Calculated properties

HCHO adsorbed on Si-terminated ZrSi2(021) (axes c < a < b) was studied in r2SCAN+rVV10//rev-vdW-DF2 (remark: the same calculation in rev-vdW-DF2 missed its lab check on binding energies), where its G_ads (harmonic), 10 Pa, 200 °C equals -0.75 eV, its G_ads (harmonic), 10 Pa, 300 °C equals -0.49 eV and its G_ads (harmonic), 10 Pa, 400 °C equals -0.24 eV.